DFT results

formula	symmetry	system	theory	remark	result
Al2Se3S2	Cm	+2% uniaxial strain along [010], other dimensions held	MGGAC	-	hole mass (harmonic mean over directions) 1.438 m_e
C4H6N2Te2Ge	Pmmn	at 1 GPa	CAM-B3LYP+SOC	-	calculated band gap 5.91 eV
Ca₄SbSe₂Cl	I4/mmm	-	PBEsol	-	calculated smallest direct gap 1.119 eV
PbB₂ZrO₆	R3̄	P = 12 GPa	HSE06	-	volume 11.3 Å³/atom
OsSbP	Pmn2₁	-	HSE06	-	calculated smallest direct gap 1.656 eV
monoclinic vanadium ditelluride	-	(010) plane strained biaxially by -1%	BEEF-vdW	-	calculated band gap 0.00 eV
Li₃GdSb₂	P3̄m1	-	PBEsol	-	density of states within about 0.2 eV of the Fermi level 0.489 states/eV per atom; spin polarisation near the Fermi level -81.99 %; largest spin moment on one atom 6.777 μB
Au₃Cu	Pmmn	-	LDA	-	density of states within about 0.2 eV of the Fermi level 0.308 states/eV per atom
CuCrTe₂	R3̄m	-	HSE06	-	volume 27.8 Å³/atom
BaSrCuAsO	P-1	-	r2SCAN	-	hole mass (harmonic mean over directions) 0.363 m_e
Pb₃MgSe₄	R3̄m	ε_[11̄00] = +1.5%, uniaxial	PBEsol	doubtful: the gap is so narrow that the bands may be inverted	mean electron mass 0.21 m_e
NiCoSi	P4/nmm	keeping the RuCoSi lattice	MACE-MPA-0 (machine-learned potential)	-	shear modulus (Hill average) 44.75 GPa; Young's modulus (Hill average) 122.2 GPa; elastic constant C11 174.6 GPa; elastic constant C12 127.3 GPa; elastic constant C13 123.2 GPa; elastic constant C33 290.6 GPa
NaZr₃O₆	Cm	-	SevenNet-l3i5 (machine-learned potential)	-	lowest optical phonon at the zone centre (negative if imaginary) 64.15 cm⁻¹
Co2P2O7	P21/c	-	r2SCAN	doubtful	hole mass (harmonic mean over directions) 9.165 m_e
Fe₇GaAl₄	P3̄m1	-	HISS	-	calculated band gap 0.00 eV
Co₂AgAl	P4/mmm	-	rev-vdW-DF2	-	density of states within about 0.2 eV of the Fermi level 1.188 states/eV per atom; mean Fermi velocity 1.933 10⁵ m/s; spin polarisation near the Fermi level -76.27 %; largest spin moment on one atom 1.053 μB